Simulation summary

CuHgBeAlTe4 in I-4 by DD-RSH-CAM with spin-orbit coupling -> calculated excess of the least direct gap over the band gap by DD-RSH-CAM 0.00 eV
Ni<sub>8</sub>O<sub>7</sub> in R-3m by r²SCAN -> largest atomic moment 1.57 μB, magnetisation 0.00 T, lead of parallel spins over the best other order -148.6 meV per magnetic atom
A15 tantalum by r2SCAN+rVV10 -> magnetic moment 0.00 μB per atom
CaTe<sub>2</sub>O<sub>7</sub> in P2<sub>1</sub>2<sub>1</sub>2<sub>1</sub> by r²SCAN -> bulk modulus 78 GPa
(1 1 0)-oriented Rb<sub>2</sub>InAsTe surface in Pbcm by r2SCAN+rVV10 -> ionization energy 2.60 eV
NaLiGd<sub>2</sub>Si<sub>4</sub>N<sub>8</sub> in Pca2<sub>1</sub> by r2SCAN+U ΔSCF, scaled to measurement -> estimated energy of Ce³⁺'s lowest 4f-5d absorption 2.66 eV
Co<sub>15</sub>Ge<sub>2</sub>Si<sub>3</sub> in I4/mmm by r²SCAN -> volume 10.9 Å³ per atom
ZnAl<sub>4</sub>Se<sub>3</sub> in Pmn2<sub>1</sub> by r2SCAN+rVV10 -> formation energy -0.35 eV per atom
NaMgZnAlTe4 in I-4 by HSE -> calculated band gap 2.56 eV
La2Sn3Bi5 in Cmmm, (010) surface by r²SCAN -> work function 4.13 eV
chalcopyrite CdSnP2 in I-42d by r2SCAN+rVV10 -> density 4.82 g/cm³, energy above competing phases -31 meV/atom, cohesive energy 3.14 eV/atom; vs measured: density = 4.86 g/cm³ (chalcopyrite, from lattice constants)
Ni<sub>12</sub>Ge<sub>4</sub>BTe<sub>7</sub> in R3m by r²SCAN -> magnetic moment 0.00 μB per atom
Y<sub>2</sub>PtSi<sub>6</sub> in Cmce by r²SCAN -> volume 18.2 Å³ per atom
Ba<sub>2</sub>HfSiO<sub>6</sub> in Fm-3m by G0W0 with spin-orbit coupling -> calculated band gap 6.27 eV
(1 1 0)-oriented WCo<sub>2</sub>Rh surface in Cmcm by r²SCAN -> work function 4.81 eV
(1 0 3)-oriented La<sub>3</sub>As<sub>2</sub>S surface in Immm by r²SCAN -> work function 2.73 eV
Si3CO4 in C2/c by DD-RSH-CAM -> calculated excess of the least direct gap over the band gap by DD-RSH-CAM 0.00 eV
NaTlV<sub>2</sub>O<sub>4</sub>(PO<sub>4</sub>)<sub>2</sub> in P-1 by HSE -> calculated band gap 3.53 eV
RbMn7Ge2 in Cmcm by r²SCAN -> density 4.97 g/cm³, energy above competing phases 75 meV/atom, cohesive energy 3.17 eV/atom, states at Fermi level 0.43 per eV per atom
CsNaZnGeP<sub>4</sub> in I-4 by r2SCAN+rVV10 -> volume 25.9 Å³ per atom
(1 1 0)-oriented Na<sub>2</sub>In<sub>2</sub>SiSe<sub>6</sub> surface in Cc by r2SCAN+rVV10 (remark: perhaps lowered by a distortion) -> surface energy 0.40 J/m²
NiZn5As4 in P-42m by r²SCAN -> formation energy -0.12 eV per atom
Hf<sub>18</sub>Ti<sub>19</sub>Si<sub>17</sub> in R3m by r²SCAN -> formation energy -0.73 eV per atom
BiCoTeO<sub>6</sub> in P-31c by r²SCAN -> shear modulus 76 GPa, Young's modulus 197 GPa